Within rev-vdW-DF2, RuH adsorbed on Ru/Si-terminated CsCl-type RuSi(110) is found to have a d(Ru_ads–Si_surf), shortest of 2.26 Å, a nearest-neighbor distance from adsorbate Ru to surface Ru of 2.68 Å, a d(H_ads–Ru_surf), shortest of 1.76 Å and an intra-adsorbate Ru–H bond length of 1.77 Å.